Calculated properties

compound  symmetry  case  theory  remark  surface energy [J/m²]  lab value
CoNiSi$_{2}$ (010) surface  Pmc2$_{1}$  5.7 Å thick  r²SCAN  -  3.27  -
Sc$_{2}$TaNbO$_{8}$ (010) surface  Cmmm  3.5 Å thick  PBE  -  0.86  -
beta-SbO$_{2}$ (001) surface  -  3.9 Å thick  SevenNet-0 (machine-learned potential)  -  0.70  -
Cd2Hg3SeTe4  Imm2  (100) surface, 4.6 Å film  PBE  -  0.11  -
HfTiSi$_{2}$ (100) surface  Pmn2$_{1}$  5.5 Å thick  vdW-DF-cx  doubtful: it includes the strain energy of another functional's geometry  2.26  -
dhcp Co (0001) surface  P6$_{3}$/mmc  9.9 Å thick  r²SCAN  doubtful: it includes the strain energy of another functional's geometry  2.27  Co (phase not stated): mean surface energy 2.282 J/m² (high temperature, printed temperature unit doubtful)
Ru$_{2}$GeSi (001) surface  P2$_{1}$  9.5 Å thick  PBEsol  -  2.47  -
V$_{2}$TaMoC$_{4}$ (010) surface  C2/m  4.5 Å thick  PET-OMAD-S (machine-learned potential)  -  3.16  -